Calculated properties

formula	symmetry	case	functional	calculated energy band gap [eV]
Y<sub>2</sub>ScAu<sub>2</sub>(101) surface	P4/mbm	11.8 Å thick	HSE	0.00
W<sub>2</sub>B<sub>2</sub>C	Imm2	-	vdW-DF2	0.00
SnPtGe	F-43m	-	optB88-vdW	0.00
K<sub>3</sub>BAs<sub>2</sub>	C2/c	-	HISS	2.19
Co<sub>5</sub>Ga<sub>4</sub>Al(110) surface	P4/mmm	6.0 Å thick	HSEsol	0.00
La<sub>2</sub>Sc<sub>2</sub>Bi<sub>2</sub>P(100) surface	I4/mmm	9.7 Å thick	HSE	0.00
Ti<sub>4</sub>InSnC<sub>2</sub>(11-20) surface	P-6m2	6.2 Å thick	HSE12s	0.00
LiC<sub>2</sub>HO<sub>2</sub>(010) surface	P-1	4.7 Å thick	GGA-PBEsol	2.75